DFT results

compound, system, functional, remark, ²H quadrupole coupling constant C_Q [MHz], asymmetry parameter of the nuclear quadrupole interaction
amorphous indium gallium zinc oxide with an atomic ratio of In:Ga:Zn = 1:3:2, "H atom (neighbours Ga at 1.67 Å (which has 3 O), Ga at 1.72 Å (3 O); nearest O at 2.69 and 2.78 Å) at an O vacancy holding one H (charge +1; as H on metal; the missing O was bonded to 2 Ga and 1 Zn; nearest metals Ga at 2.0 Å, Ga at 2.0 Å, Zn at 2.9 Å, Ga at 3.2 Å and Ga at 3.3 Å)", DFT-r2SCAN, "such values missed their lab check, which had only other elements; a learned potential made the glass", 0.062, 0.60
amorphous In-Ga-O with In:Ga = 1:1, "H atom (of a hydroxyl; nearest O at 0.979 and 1.80 Å; its O has In at 2.17 Å (which has 6 O), In at 2.29 Å (7 O), In at 2.31 Å (5 O)) at interstitial H (charge -1; as a hydroxyl; nearest metals In at 2.4 Å, Ga at 2.5 Å, In at 2.5 Å, In at 2.7 Å and Ga at 3.0 Å)", LAK on r2SCAN geometries, "such values missed their lab check, which had only other elements; a learned potential made the glass; metals trap two of the electrons, and in HSE06 such forms are almost never as stable as charge +1; includes a lasting rearrangement of the glass", 0.246, 0.08
amorphous indium gallium zinc oxide with an atomic ratio of In:Ga:Zn = 1:1:2, "H atom (neighbours In at 1.82 Å (which has 4 O), In at 1.87 Å (5 O), Zn at 2.20 Å (4 O); nearest O at 2.36 and 2.46 Å) at interstitial H (charge -1; as H on metal; nearest metals In at 1.8 Å, In at 1.9 Å, Zn at 2.2 Å, Zn at 2.9 Å and Zn at 3.2 Å)", DFT-r2SCAN, "such values missed their lab check, which had only other elements; a learned potential made the glass; usually not the lowest form at this charge; includes a lasting rearrangement of the glass", 0.070, 0.35
Ga2O3 in the amorphous phase, "H atom (neighbours Ga at 1.52 Å (which has 4 O); nearest O at 2.39 and 2.40 Å) at interstitial H (charge -1; as H on metal; nearest metals Ga at 1.5 Å, Ga at 2.9 Å, Ga at 2.9 Å, Ga at 3.0 Å and Ga at 3.3 Å)", LAK on r2SCAN geometries, "such values missed their lab check, which had only other elements; a learned potential made the glass; usually not the lowest form at this charge", 0.086, 0.04